DFT results

[r2SCAN] antimony telluride (Sb₂Te₃), Te primary knock-on atom (PKA), tetradymite structure, bonded to 3 Sb, 140-atom cell at 0 K, at r2SCAN+rVV10's lattice, kicked along [0.68 -1 0.32 0.05], 28° from pointing at a bonded neighbour, on a line that passes 1.2 Å from the Te atom 4.1 Å ahead, one trajectory after a recoil of 18.8 eV (remark: not checked against measurements): stored energy E_stored of the displacement damage after structural relaxation = 3.39 eV
[HSE06 on r²SCAN geometries] InP (F-43m), recoiling In atom, bonded to 4 P, 144-atom cell at 0 K, kicked along [0.27 -0.77 1], 48° from pointing at a bonded neighbour, on a line that passes 1.0 Å from the In atom 4.0 Å ahead, one trajectory after a recoil of 15.7 eV (remark: not checked against measurements): stored energy E_stored of the displacement damage after structural relaxation = 5.64 eV
[RPBE on r²SCAN geometries] aluminum arsenide (AlAs) (F4̄3m), As primary knock-on atom (PKA), bonded to 4 Al, 144-atom cell at 0 K, kicked along [0.75 0.4 1], 54° from pointing at a bonded neighbour, on a line that passes 1.4 Å from the As atom 3.8 Å ahead, one trajectory after a recoil of 17.2 eV (remark: not checked against measurements): stored energy E_stored of the displacement damage after structural relaxation = 6.89 eV
[RPBE on r²SCAN geometries] boron nitride (BN) (F4̄3m), N primary knock-on atom (PKA), bonded to 4 B, 184-atom cell at 0 K, kicked along [-0.08 -1 -0.75], 33° from pointing at a bonded neighbour, on a line that passes 0.4 Å from the N atom 2.5 Å ahead, one trajectory after a recoil of 32.6 eV (remark: not checked against measurements): stored energy E_stored of the displacement damage after structural relaxation = 14.35 eV
[r²SCAN molecular dynamics] IGZO (InGaZnO₄), O primary knock-on atom (PKA), layered, Ga/Zn-ordered structure, axes b < a < c, bonded to 1 Ga and 3 In, 182-atom cell at 0 K, kicked about 3° off [-100], 28° from pointing at a bonded neighbour, on a line that passes 1.1 Å from the In atom 2.0 Å ahead (remark: not checked against measurements; may depend on the k-points and the cell's size): stored energy E_stored of the relaxed displacement damage from a primary knock-on atom of 22.6 eV = 5.72 eV, stored energy E_stored of the relaxed displacement damage from a primary knock-on atom of 24.8 eV = 5.72 eV
[r²SCAN molecular dynamics] tungsten disulfide (WS₂), W primary knock-on atom (PKA), 2H polytype, bonded to 6 S, 150-atom cell at 0 K, at r2SCAN+rVV10's lattice, kicked about 3° off [-1010], 38° from pointing at a bonded neighbour, on a line that passes 1.5 Å from the S atom 1.9 Å ahead (remark: not checked against measurements): stored energy E_stored of the relaxed displacement damage from a primary knock-on atom of 35.7 eV = 10.10 eV
[r2SCAN] silica (SiO₂), O primary knock-on atom (PKA), α-quartz structure, bonded to 2 Si, 180-atom cell at 0 K, kicked about 3° off the line of one of its bonds, towards that neighbour, 3° from pointing at a bonded neighbour, 71° from the c axis, on a line that passes 0.1 Å from the Si atom 1.6 Å ahead, one trajectory after a recoil of 51.4 eV (remark: not checked against measurements): stored energy E_stored of the displacement damage after structural relaxation = 18.82 eV
[RPBE on r²SCAN geometries] hafnium oxide (HfO₂), O primary knock-on atom (PKA), monoclinic baddeleyite structure, axes a < b < c, β = 99°, bonded to 3 Hf, 192-atom cell at 0 K, kicked about 3° off [100], 34° from pointing at a bonded neighbour, on a line that passes 1.1 Å from the O atom 2.8 Å ahead, one trajectory after a recoil of 27.1 eV (remark: not checked against measurements): stored energy E_stored of the displacement damage after structural relaxation = 4.77 eV
[RPBE on r²SCAN geometries] AlF3, recoiling Al atom, α-AlF3 structure, bonded to 6 F, 176-atom cell at 0 K, kicked along [0.3 0.7 -1 0.59], 9° from pointing at a bonded neighbour, on a line that passes 0.3 Å from the F atom 1.8 Å ahead, one trajectory after a recoil of 67.5 eV (remark: not checked against measurements): stored energy E_stored of the displacement damage after structural relaxation = 5.60 eV